DFT results

Compound  Symmetry  Case  Functional  Theoretical energy band gap [eV]
Cu2InAlS4  I-42m  on the lattice of Cu2GaAlS4  HSE12s  2.3
MgSeO4  Pmn21  -  HSE  5.4
MgCN2  R-3m  -  WC  3.7
monoclinic HgPbS3Te2Zn3  No. 8  -  r2SCANh  1.8